Computed values

Ti4Co5Cu [P4/mmm] was studied in PET-OMat-S (machine-learned potential), where its volume equals 13 Å³/atom.
Within HSE06 hybrid DFT, a neutral F vacancy in RbAuF6 [R-3] (24-atom cell, from the pure elements) (remark: doubtful: two programs disagree under PBEsol) is found to have a defect formation energy of 1.5 eV.
Within PET-OMat-S (machine-learned potential), a neutral Hf vacancy in C₃HfTaV [P3m1, trigonal] (24-atom cell, μ_i = μ_i(pure element)) is found to have a defect formation energy of 6.0 eV.
Within HSE06 hybrid DFT, a (001) slab of RuV₃ [Cmcm, orthorhombic] (film 8.4 angstroms in thickness) (remark: doubtful: it includes the strain energy of another functional's geometry) is found to have a surface energy of 3.2 J/m2.